1. orthorhombic Ge₃Si₇ in Imm2: PBE theoretical band gap 0.42 eV [experimental value: Si0.70Ge0.30 (alloy, amorphous): optical gap 1.5 eV (film, hydrogenated (a-Si1-xGex:H))]
2. monoclinic N₈Nb₅Ti₃ in P2/m, -1% strain applied along the [010] axis: PBEsol theoretical band gap 0.00 eV
3. rhombohedral MnS₃Sb in R3̄, -1.6% (0001) biaxial strain: r²SCAN+rVV10 theoretical band gap 0.43 eV
4. monoclinic TiW in P2₁/m, (001) biaxial strain, ε∥ = +1.5%, ε⊥ = 0: PBEsol theoretical band gap 0.00 eV
5. rhombohedral GeSi₃ in R3m: GW (G0W0@PBE) theoretical band gap 1.02 eV
6. tetragonal Cu₉Pt₂Rh in P4/mmm: PW91 theoretical band gap 0.00 eV
7. hexagonal Ge₃Pt₈Si in P6̄m2: LDA theoretical band gap 0.00 eV
8. TaSiC2 in P-4m2: PBEsol theoretical band gap 0.00 eV
9. trigonal CdS₂Zn in P3m1, +1% (0001) biaxial strain: HSE06@PBE theoretical band gap 2.44 eV
10. tetragonal BaGaLiP₂ in I4̄m2, +2% axial strain along [001] at fixed cross-section: WC theoretical band gap 0.52 eV
11. B3NAsSb in P3m1: PBEsol theoretical band gap 0.00 eV
12. orthorhombic MoO₆W in Amm2, -1.5% strain applied along the [010] axis: PBE0@PBE theoretical band gap 3.63 eV
13. rhombohedral Sb₂Se₂Te in R3m, -2% (0001) biaxial strain: HSE06 theoretical band gap 0.39 eV
14. SnTe₄W, atomically thin sheet: HSE06 theoretical band gap 0.00 eV
15. germanium telluride (GeTe), atomically thin sheet: HSE06@PBE theoretical band gap 1.20 eV
16. TaSnS2Te2 in P-6m2: PBE+D3(BJ) theoretical band gap 0.00 eV